Computed values

PbMgSeTe (P6_3mc) was studied in GLLB-SC (remark: doubtful), where its electron band mass equals 0.38 m0.
KNaNb2O6 (Pmma) (2 + 2 superlattice) was studied in r²SCAN (remark: doubtful), where its electron band mass equals 0.42 m0.